Q: What does r2SCAN give for La8Rh5Pd [#82]?
A: The (ρλ)_max (worst transport axis) is 29.4 ×10⁻¹⁶ Ω m².

Task: estimate the r²SCAN shifted to the HSE06 gap result for TlAg(CO3)2 [R-3].
Answer: computed energy difference ΔE (absorption onset minus band gap) 0.19 eV, threshold energy for direct absorption of 10 per micrometer 3.39 eV, absorption coefficient at 589 nm from direct transitions 0.00 per μm and theoretical maximum power conversion efficiency of a 0.5 μm thick solar cell from direct absorption 12.1 %

Task: estimate the r²SCAN+rVV10 result for CsAg2IrCl8 [P-1].
Answer: minimum Ir–Cl interatomic distance 2.32 Å, minimum Ag–Cl interatomic distance 2.49 Å and minimum Cs–Cl interatomic distance 3.50 Å

Q: What does r²SCAN+rVV10 give for La2YTe3 [#71]?
A: The number of electrons in occupied 5d states per La atom is 2.3, the number of electrons in occupied 4f states per La atom is 0.2, the centre of gravity of the occupied La 4f states with respect to the Fermi energy is -1.96 eV, the number of electrons in occupied 4d states per Y atom is 2.1, the number of electrons in occupied 5s states per Te atom is 1.6 and the centre of gravity of the occupied Te 5s states with respect to the Fermi energy is -12.47 eV.

Task: estimate the r²SCAN+rVV10 result for PdBi3 [Im-3].
Answer: minimum Pd–Bi interatomic distance 2.76 Å

Q: What does r2SCAN give for Ba2Zn3InGe4 [P-4m2]?
A: The ΔE_f is -0.43 eV per atom.

Task: estimate the r²SCAN+rVV10 shifted to the HSE06 gap result for Ag2CdGeCl6 [#146].
Answer: threshold energy for direct absorption of 1 per micrometer 3.90 eV, computed energy difference ΔE (absorption onset minus band gap) 0.26 eV, threshold energy for direct absorption of 10 per micrometer 4.15 eV, absorption coefficient at 589 nm from direct transitions 0.00 per μm and theoretical maximum power conversion efficiency of a 0.5 μm thick solar cell from direct absorption 0.1 %

Q: What does r²SCAN+rVV10 give for SbOF3 [#71]?
A: The effective DOS N_v (T = 300 K) is 3e+21 per cm³ and the E(VB) − E(VB−1) is 0.34 eV.

Task: estimate the r²SCAN+rVV10 result for Rb3AgU2Se6 [#12].
Answer: orbital-resolved DOS at E_F for Ag 4d (eV⁻¹ per Ag atom) 0.004, orbital-resolved DOS at E_F for U 6d (eV⁻¹ per U atom) 0.059, orbital-resolved DOS at E_F for U 5f (eV⁻¹ per U atom) 0.85 and orbital-resolved DOS at E_F for Se 4p (eV⁻¹ per Se atom) 0.041

Task: estimate the r2SCAN result for Ba3Sb2O6 [#12].
Answer: ⟨V_Bader⟩(Ba) 25.3 Å^3, ⟨V_Bader⟩(Sb) 17.5 Å^3 and ⟨V_Bader⟩(O) 15.9 Å^3

Q: What does r2SCAN give for Ti3AgN [#221]?
A: The ΔE_f is -0.87 eV per atom.

Task: estimate the r2SCAN result for Sc5RhPt4 [P4/mmm].
Answer: bulk modulus 151 GPa

Task: estimate the r²SCAN+rVV10 result for Rb3LaPu2S6 [#12].
Answer: number of electrons in occupied 4p states per Rb atom 6.0, rubidium 4p band centre (filled states only, valence band top at zero) -11.44 eV, number of electrons in occupied 5d states per La atom 1.7, number of electrons in occupied 4f states per La atom 0.2, lanthanum 4f band centre (filled states only, valence band top at zero) -2.19 eV and number of electrons in occupied 6d states per Pu atom 2.0

Task: estimate the r²SCAN+rVV10 result for C18H14FNO4 [#4].
Answer: electron mass parallel to the b-axis 3.4 m_0 and m_e* along a 3.5 m_0

Q: What does r2SCAN give for YRh3In2 [#164]?
A: The number of electrons in occupied 5p states per In atom is 2.0 and the centre of gravity of the occupied In 5p states with respect to the Fermi energy is -3.59 eV.

Q: What does r2SCAN give for CoZn8 [#139]?
A: The elastic constant C11 is 140 GPa, the elastic constant C12 is 65.9 GPa, the elastic constant C13 is 102 GPa, the elastic constant C33 is 116 GPa, the elastic constant C44 is 61.6 GPa and the elastic constant C66 is 45.9 GPa.

Q: What does r2SCAN give for KNa4CuO2Te [P4/mmm]?
A: The hole effective mass m_h* in the (001) plane is 3.9 m_0 and the m_h* (∥ c) is 2.0 m_0.

Task: estimate the r²SCAN+rVV10 result for HgGeF5 [P-1].
Answer: mean Bader effective charge Q_B of Hg 0.82 e, mean Bader effective charge Q_B of Ge 2.79 e and mean Bader effective charge Q_B of F -0.72 e

Q: What does r2SCAN give for Ta6Co16Si7 [#225]?
A: The principal component of the electric field gradient at the tantalum site is 11.2 ×10²¹ V/m², the Ta quadrupolar asymmetry parameter η_Q is 0.00, the size of the Ta NMR quadrupolar coupling C_Q is 857 MHz and the position of the highest-frequency peak in the tantalum NQR spectrum is 184 MHz.

Q: What does r2SCAN give for Cs3Cu2O4 [#63]?
A: The minimum Cu–O interatomic distance is 1.85 Å and the minimum Cs–O interatomic distance is 2.91 Å.

Q: What does r²SCAN+rVV10 give for RbMnAlTe3 [Cmcm]?
A: The tellurium 5s band centre (filled states only, valence band top at zero) is -11.33 eV, the number of electrons in occupied 5p states per Te atom is 4.8 and the tellurium 5p band centre (filled states only, valence band top at zero) is -2.76 eV.

Task: estimate the r²SCAN+U result for Ba2NiUO6 [#225].
Answer: opposite-spin valence band edge below the VBM 0.64 eV and opposite-spin conduction band edge above the CBM 0.16 eV

Q: What does r2SCAN give for Ho2BiO2 [#139]?
A: The ⟨V_Bader⟩(Ho) is 15.1 Å^3, the ⟨V_Bader⟩(Bi) is 43.2 Å^3 and the ⟨V_Bader⟩(O) is 12.7 Å^3.

Task: estimate the r2SCAN result for NiPtGa6 [C2/m].
Answer: (ρλ)_max (worst transport axis) 13.1 ×10⁻¹⁶ Ω m²

Task: estimate the r2SCAN result for K3Ca2NbO6 [C2/m].
Answer: minimum Nb–O interatomic distance 2.03 Å, minimum Ca–O interatomic distance 2.36 Å and minimum K–O interatomic distance 2.65 Å

Q: What does r2SCAN give for MgZr4In5 [P4/mmm]?
A: The ΔE_f is -0.36 eV per atom.

Task: estimate the r²SCAN+rVV10 result for Rb3MnSc2Se6 [#12].
Answer: principal component of the electric field gradient at the manganese site -1.56 ×10²¹ V/m², Mn quadrupolar asymmetry parameter η_Q 0.11, size of the Mn NMR quadrupolar coupling C_Q 12.5 MHz, position of the highest-frequency peak in the manganese NQR spectrum 3.73 MHz, principal component of the electric field gradient at the scandium site 1.93 ×10²¹ V/m² and Sc quadrupolar asymmetry parameter η_Q 0.29

Q: What does HSE06 give for HgGe(PO4)2 [C2/m]?
A: The computed E_g^dir is 4.68 eV, the computed electronic band gap E_g with SOC included is 4.46 eV and the computed min. direct gap (incl. SOC) is 4.69 eV.

Task: estimate the r2SCAN result for BiSc6Se4 [#63].
Answer: principal component of the electric field gradient at the bismuth site -22.4 ×10²¹ V/m², Bi quadrupolar asymmetry parameter η_Q 0.90, size of the Bi NMR quadrupolar coupling C_Q 229 MHz and position of the highest-frequency peak in the bismuth NQR spectrum 35.5 MHz

Task: estimate the r²SCAN+rVV10 result for Cs3PCl6 [#14].
Answer: cell volume per atom 34.1 Å³ per atom

Q: What does r2SCAN give for LaZn2In2 [#139]?
A: The ⟨V_Bader⟩(La) is 24.6 Å^3, the ⟨V_Bader⟩(Zn) is 19.4 Å^3 and the ⟨V_Bader⟩(In) is 24.6 Å^3.

Task: estimate the r2SCAN result for TaGa2Al [#139].
Answer: unscreened Drude plasma frequency ħω_p 2.17 eV, lowest bare plasma energy over all polarisations 1.81 eV, first (lowest) plasmon energy 17.53 eV, solar absorptance of an opaque sample 49 %, fraction of daylight transmitted by a 10-nm-thick film 20 % and spectral width of the hyperbolic regime 0.00 eV